Computed values

- CH3C(O)NC* → CH3CO* + CN* on Ir(111): harmonic transition-state theory on optB88-vdW//rev-vdW-DF2 (remark: the same calculation in rev-vdW-DF2 missed its lab check on barriers) log10 of the forward rate constant in s⁻¹ (200 °C) 1.0, log10 of the forward rate constant in s⁻¹ (300 °C) 2.9, log10 of the forward rate constant in s⁻¹ (400 °C) 4.3, log10 of the backward rate constant in s⁻¹ (300 °C, per site at unit coverages) 4.2
- gas-phase reaction Cu(acnac) → Cu + acnac, acnac: 4-methylamino-3-penten-2-onato: ωB97M-V//PBE0-D3(BJ) (remark: not checked against measurements) bond dissociation enthalpy at 298 K 334.3 kJ/mol, Gibbs energy of reaction at 298 K and 1 bar 289 kJ/mol, Gibbs energy of reaction at 500 K and 1 bar 259 kJ/mol, Gibbs energy of reaction at 700 K and 1 bar 230 kJ/mol
- polar orthorhombic (Pca21) HfO2, (111) film at +1% biaxial strain: r²SCAN+rVV10 mean Bader charge of Hf 2.73 e, mean Bader charge of O -1.37 e
- 4H-CSi (P63mc), N at an interstitial site, 4H polytype, charge 0, spin 1/2, about Cs symmetry, nucleus: C with 4 Si at 1.85 to 1.90 Å, 2.78 Å from the atom with the most spin, mean of 4 alike: r²SCAN on HSE06 geometries net spin on the atom (in its Voronoi cell) 0.025 electrons
- GaAs (F-43m), Mg on Ga's site at the antiphase boundary on (110), after sliding sideways from the ideal structure, charge -1: r²SCAN (VASP) Bader charge of Mg (on the site nearest the fault plane) 1.5 e, shortest Mg-Ga distance (on the site nearest the fault plane) 2.520 Å, displacement of Mg off its site (on the site nearest the fault plane) 0.14 Å, Bader charge of Mg (far from the fault) 1.5 e, shortest Mg-As distance (far from the fault) 2.532 Å, displacement of Mg off its site (far from the fault) 0.00 Å
- an isolated pair of neutral Sr and Hf atoms, lowest electronic state found, relative to the separate atoms: scalar-relativistic Hartree-Fock (remark: not checked against measurements; lacks spin-orbit coupling, which matters here) interaction energy (1.8 Å apart) 12.08 eV, interaction energy (2 Å apart) 6.518 eV, interaction energy (2.2 Å apart) 3.749 eV, interaction energy (2.4 Å apart) 2.139 eV, interaction energy (2.6 Å apart) 1.115 eV, interaction energy (2.8 Å apart) 0.490 eV
- NiAl(110) (clean surface), F atom (in F5W; bonded to W, and to Al of the surface; F-W 2.12 Å, F-surface Al 1.83 Å) of reacted WF6 (split into F5W (on Al and Ni) and F (on Al)), adsorbed at a surface density of 1.08 × 10¹⁴ per cm²: r²SCAN on r²SCAN+rVV10 geometries (remark: other products may be lower) Bader charge of F (ground state) -0.81 e, Bader charge of F (with the core hole, counting its charge) -0.09 e, adsorbate's gain of Bader electrons with the core hole (which overstates the charge transfer) 0.61
- Br/Pt(111) with 7.5 Br atoms nm⁻² adsorbed on the originally clean surface, removal of one surface atom as PtBr4(g), surface unit cell of 0.80 nm²: RPBE//r²SCAN+rVV10 (remark: not checked against measurements; a rebuilt layer, which a real surface needn't reach; an upper bound) removal energy (at the easiest site found, with any ligands taken from the surface) 2.47 eV
- threefold-coordinated Si atom (O_3≡Si•) near the interface of SiO2 on Si(001) (model 2), 2.6 Å into the amorphous SiO2 from interface 1, total charge 0, reaction: Si-H → bare Si + H on a nearby anion: r²SCAN + transition-state theory with a kT/h prefactor (remark: one path at one site in one model; the same calculation in HSE06 missed its lab check) log10 of the zero-point-corrected forward rate per second (at 125 °C) -31.3, log10 of the zero-point-corrected forward rate per second (at 400 °C) -13.0
- amorphous In2O3, In atom (bonded to 4 O; to 5 O without the defect; 2.64 Å from the defect) at an O vacancy (charge +2; the missing O was bonded to 3 In; nearest metals In at 2.2 Å, In at 2.6 Å, In at 2.7 Å, In at 3.4 Å and In at 3.7 Å): LAK on r²SCAN geometries (remark: such values missed their lab check, which had only other elements; a learned potential made the glass; includes a lasting rearrangement of the glass) quadrupole coupling C_Q of ¹¹⁵In 323 MHz
- amorphous In-Ga-Zn oxide (In:Ga:Zn = 3:1:2), O atom (bonded to 1 In, 2 Ga and 1 Zn at 1.90 to 2.11 Å), defect-free, quenched sample 2: HSE06 on r²SCAN geometries (remark: such values missed their lab check; a learned potential made the glass) quadrupole coupling C_Q of ¹⁷O 3.31 MHz
- Sn substituting for Ga, with H added, near the a-SiO2/a-InGaZnO4 interface, in the amorphous InGaZnO4, 6.3 Å away from interface 1: r2SCAN (remark: one site in one model; an unsure charge correction; not checked against measurements) binding energy (positive if bound) relative to a free H atom (Fermi level at the VBM of amorphous InGaZnO4) 4.55 eV, binding energy (positive if bound) relative to a free H atom (Fermi level at mid-gap of amorphous InGaZnO4) 3.80 eV, binding energy (positive if bound) relative to a free H atom (Fermi level at the CBM of amorphous InGaZnO4) 3.04 eV
- MnP-type NiSi(010) / 4 atomic planes of bcc Ta(110) / bcc W(110) junction, bottom-to-top order, 3:11:12 commensurate interface supercell (surface cells per layer), max. strain 0.9%, layer-to-layer twist of close-packed rows 7°, then 29°: r2SCAN (remark: an idealized interface; a lower structure may exist) interlayer spacing (between the Ta and the upper W) 2.42 Å, shortest Ta-W distance (between the Ta and the upper W) 2.62 Å
- orthorhombic AsCuPtS2 (Cmc21), after r2SCAN structural relaxation, unit cell with a < c < b: PBEsol + Boltzmann transport with a constant mean free path (remark: the same calculation in r2SCAN missed its lab check; its Fermi surface is small, so slight doping could change this greatly; it has a gap, or nearly one, in some functional, so may be no metal) ordinary weak-field Hall coefficient at 295 K (negative if electron-like) (field along a) -184 ×10⁻¹⁰ m³/C, ordinary weak-field Hall coefficient at 295 K (negative if electron-like) (field along b) -85.4 ×10⁻¹⁰ m³/C, ordinary weak-field Hall coefficient at 295 K (negative if electron-like) (field along c) -49.5 ×10⁻¹⁰ m³/C, ordinary weak-field Hall coefficient at 295 K (negative if electron-like) (averaged over directions) -106 ×10⁻¹⁰ m³/C
- polar orthorhombic (Pca21) ZrO2 with Dy on 18.8% of the cation sites and compensating vacancies on 4.69% of the O sites, unstressed, disorder represented by a single Zr26Dy6O61 quasirandom cell: PBEsol (remark: not checked against measurements; the polar phase is strongly distorted; a more distorted form of the stress-free polar phase is lower) Hill bulk modulus 190 GPa, Hill shear modulus 77 GPa
- one nitrogen atom introduced into the amorphous Ta2N structure, in one simulation cell, at the highest saddle point of the most favorable long-range diffusion path, 1.99, 2.13 and 2.17 Å from neighboring Ta atoms, excluding zero-point energy: r2SCAN (remark: not checked against measurements; exchange with the host's own atoms wasn't searched, and may be easier; for H in metallic glasses such barriers are mostly above the measured ones; a learned potential made the glass) activation energy of permeation (per atom, from N2 gas) 0.04 eV, activation energy of diffusion 2.40 eV